First-principles data

Task: estimate the PBEsol ΔSCF on r2SCAN+rVV10 geometries result for a surface Hf atom (bonded to 6 O, and to O of the adsorbate; 1.3 Å below the adsorbate-free surface's top heavy atom) beside intact adsorbed EtOH on clean monoclinic HfO2(-111) surface (θ = 0.76 nm⁻²) (remark: its lab check passed, but had no case like this; its calibration, in a metal, may not carry over; less sure for a transition metal in a compound).
Answer: Hf 4f7/2 binding energy (referenced to the vacuum level of the adsorbate-free surface, calibrated to one measured line) 21.30 eV